DFT results

- substitutional chlorine impurity (Cl_O) in an amorphous oxide of Ga and Zn in the atomic ratio 1:1, charge +1, as a chloride ion, with Cl bonded to Ga at 2.23 Å, Ga at 2.37 Å: r²SCAN (remark: a learned potential made the glass) highest harmonic wavenumber of the defect's atoms, with the host held 299 cm-1, Bader charge of that Cl -0.58 e
- Cl_i defect in amorphous Ga-Zn oxide, cation ratio Ga:Zn = 1:5, charge -1, as a chloride ion, with Cl bonded to Zn at 2.35 Å, Zn at 2.47 Å: r²SCAN (remark: a learned potential made the glass) highest harmonic wavenumber of the defect's atoms, with the host held 242 cm-1, Bader charge of that Cl -0.68 e